DFT results

Formula & Space group & System & Theory & Result & expt. \\
\hline
AlInSb2 & P-4m2 & - & DFT-PBEsol & calculated widest gap near the Fermi level 0.486 eV; calculated gap between filled and empty levels 0.486 eV & - \\
(001) O2Ti-B surface & - & film 12.5 angstroms in thickness & DFT-PBE & surface energy 0.4 J/m2 & O2Ti (rutile, P42/mnm): mean surface energy = 2.2 J/m² (surface enthalpy) \\